Calculated properties

compound	symmetry	system	method	remark	result
c-Si	-	complex formed by interstitial oxygen and interstitial nitrogen, charge 0, spin 1/2, about Cs symmetry, nucleus: Si with 4 Si at 2.34 to 2.36 Å, 3.78 Å from the atom with the most spin, mean of 2 alike	PBEsol on HSE06 geometries	this charge is never the stable one	spin-up minus spin-down electron count in the atom's Voronoi cell 0.030 electrons
4H-SiC	P6_3mc	native carbon interstitial, 4H polytype, charge -1, spin 1/2, about Cs symmetry, nucleus: Si with 4 C at 1.78 to 1.90 Å, 1.78 Å from the atom with the most spin, the higher in isotropic coupling's size of 2 such	HSE	-	spin-up minus spin-down electron count in the atom's Voronoi cell 0.017 electrons; atomic s spin population ρs (PAW sphere) -0.004 electrons; atomic p spin population ρp (PAW sphere) -0.009 electrons; Nd↑ − Nd↓ in the atom's PAW sphere 0.015 electrons